First-principles data

r²SCAN run on H-terminated Si(100)-(2×1) (initially one H per dimer atom) with 6.8 H atoms per nm² replaced by Cl, recoil ejection of Cl from the surface, chlorine at the very top of the slab, attached through 1 Cl–Si bond, recoiling perpendicularly outward, 0 K, 1.18 nm² cell (remark: on a coarse k-mesh that may miss the band edges) finished: computed band gap of the slab (before the kick) = 1.53 eV
r²SCAN run on bare Ge(111), with adatoms and rest atoms (2×2), recoil ejection of Ge from the surface, kick along the outward normal to the Ge atom, which has 3 Ge-Ge bonds to the surface and lies 0.73 Å below the highest atom, 1.66 nm² cell at 0 K (remark: on a coarse k-mesh that may miss the band edges) finished: computed band gap of the slab (before the kick) = 0.58 eV